Calculated properties

| compound | space group | theory | result |
|---|---|---|---|
| Co2 Cu1 O4 Sr1 | P4/mmm, No. 123 | PBEsol | crystal density 5.324 g/cm3; average distance from each atom to its closest neighbor 1.987 angstrom; a 5.362 angstrom; c 3.612 angstrom; average distance between Cu and its 4 nearest neighbours 1.917 angstrom; average distance between Co and its 4 nearest neighbours 1.896 angstrom |
| As1 O4 Sb1 | I4₁/a, No. 88 | PBEsol | crystal density 5.985 g/cm3; average distance from each atom to its closest neighbor 1.831 angstrom; a 5.036 angstrom; c 11.41 angstrom; average Sb-site bond length (8 nearest neighbors) 2.391 angstrom |
| As2 Ir1 Mn1 Sr1 | F222, No. 22 | PBEsol | crystal density 8.398 g/cm3; average distance from each atom to its closest neighbor 2.595 angstrom; a 5.585 angstrom; unit-cell parameter b 5.592 angstrom; c 12.27 angstrom; average Ir-site bond length (4 nearest neighbors) 2.433 angstrom |
| Al4SbP3 | Amm2 | r²SCAN | crystal density 2.971 g/cm3; average distance from each atom to its closest neighbor 2.408 angstrom; a 3.990 angstrom; unit-cell parameter b 7.997 angstrom; c 11.30 angstrom; average Sb-site bond length (4 nearest neighbors) 2.573 angstrom |